DFT results

## YHf2N3 (P-3m1)
DFT (PBEsol) results
E_form: -1.9 eV per atom

## orthorhombic Pb2CdS3 (Imm2), (100) facet, film thickness 10.6 Å
rev-vdW-DF2 results
remark: doubtful: it includes the strain energy of another functional's geometry
surface energy: 0.6 J m-2

## trigonal Pb2CdTe3 (P-3m1), (10-10) facet, film thickness 11.6 Å
DFT (r2SCAN) results
EA: 4.1 eV

## Hf4ZrC5 (I4/m)
DFT (PBEsol) results
wavenumber of the lowest-lying optical phonon at the Brillouin zone centre (negative if imaginary): 163.4 cm-1

## tetragonal Ba3InS4Cl (I4/mcm), neutral Li interstitial defect (Li_i), 36-atom host supercell, chemical potentials taken from the elemental phases
DFT (PBEsol) results
E_f: 0.6 eV

## trigonal LaTlI (P-3m1)
rVV10 results
remark: without LO-TO splitting
highest Γ-point phonon frequency: 129 cm-1

## Zr3C2N (P-3m1), (10-10) surface, 8.5 Å film
DFT (r2SCAN) results
DOS within ~0.2 eV of EF: 0.554 states/eV per atom

## trigonal Gd2Pd6In (P-3m1)
LDA+U results
DOS within ~0.4 eV of EF: 0.368 states/eV per atom
spin polarization ratio near the Fermi energy: 5.34 %
max. atomic spin moment ms: 6.917 Bohr magnetons

## cubic Y2IrNi (Fm-3m)
LDA (VWN) results
DOS within ~0.4 eV of EF: 0.549 states/eV per atom

## In7GaSe8, neutral Ga-on-Se antisite (Ga_Se) (site 3 of 4) in a sheet, 32-atom host supercell, chemical potentials taken from the elemental phases
hybrid DFT (HSE06) results
remark: doubtful: it includes the strain energy of another functional's geometry
E_f: 3.4 eV

## tetragonal Ta2MoCo (P4/mmm), (110) facet, film thickness 8.9 Å
DFT (PBEsol) results
surface energy: 2.7 J m-2

## MgRu2Ge2 (I4/mmm), Os substituting for Ru, 1 in 10
r²SCAN+rVV10 results
remark: doubtful: it includes the strain energy of another functional's geometry
substitution energy: 0.8 eV

## Ga6Te4SeS (Cm), sheet, 1 layer
N12 results
conduction-band effective mass: 0.38 m₀

## Ca2Pd6Ga (C2/m)
DFT (r2SCAN) results
mean atomic volume: 18 Å3/atom

## orthorhombic Ca2Pt2Cd (Immm), (010) facet, film thickness 8.7 Å
DFT (r2SCAN) results
surface energy: 1.1 J m-2

## tetragonal GaAl4P2As3 (I-4m2), (100) facet, film thickness 5.9 Å
HISS results
valence band maximum below the vacuum level: 6.1 eV

## pyrite-type RuO2, Ir-for-Ru substitution (Ir_Ru), on 1 of 8 sublattice sites
hybrid DFT (HSE06) results
DOS within ~0.4 eV of EF: 0.228 states/eV per atom

## monoclinic CoTeI (P21/m), 2D form, 2-layer
rev-vdW-DF2 results
EA: 4.5 eV

## orthorhombic MgMnSn4 (Fmmm)
DFT (r2SCAN) results
DOS within ~0.4 eV of EF: 0.471 states/eV per atom
max. atomic spin moment ms: 3.683 Bohr magnetons

## monoclinic Cd5S2SeTe2 (Cm), (010) facet, film thickness 8.7 Å
HISS+SOC results
calculated minimum direct energy gap: 2.504 eV

## hexagonal SrCaNI (P-6m2), Br-for-I substitution (Br_I) (next to 6 Ca), on 1 of 8 sublattice sites
SevenNet-0+D3(BJ) (machine-learned potential) results
substitution energy: -0.6 eV

## MnNi2Al3, film, in (110) orientation,, approx. thickness 8 Å, In instead of the outermost Al
DFT (r2SCAN) results
calculated band gap Eg: 0.0 eV

## Ni2Sn3, film, in (0001) orientation,, approx. thickness 12 Å, Ge instead of the outermost Sn
hybrid DFT (HSE06) results
calculated band gap Eg: 0.0 eV

## orthorhombic V3Cr3Mn2 (Pmmm), neutral vanadium monovacancy (v_V) (site 3 of 3), 32-atom host supercell, chemical potentials taken from the elemental phases
SevenNet-l3i5 (machine-learned potential) results
E_f: 2.7 eV